Within DD-PBE0 on HSE06 geometries, the titanium-oxygen pair (Ti_Si–O_i) in 4H-silicon carbide (4H polytype, charge +1, spin 1/2, on the quasi-cubic site of Si, about Cs symmetry, nucleus: Ti with 1 O at 1.93 Å and 5 C at 1.97 to 2.83 Å, part of the defect, 2.35 Å from the atom with the most spin) (remark: transition-metal guests' couplings missed their lab check; the orbital term is left out, and may be large) is found to have an axial ⁴⁷Ti hyperfine coupling b (A∥ = a + 2b) of 2.51 MHz.
Within DD-PBE0 on HSE06 geometries, the titanium-hydrogen pair (Ti_Hf–H_i) in ferroelectric orthorhombic hafnia (charge 0, spin 1/2, about C1 symmetry, nucleus: Ti with 7 O at 2.08 to 2.34 Å and 1 H at 2.30 Å, part of the defect and with the most spin) (remark: transition-metal guests' couplings missed their lab check; the electron may be partly the host's own; the orbital term is left out, and may be large) is found to have an axial ⁴⁷Ti hyperfine coupling b (A∥ = a + 2b) of 17.3 MHz.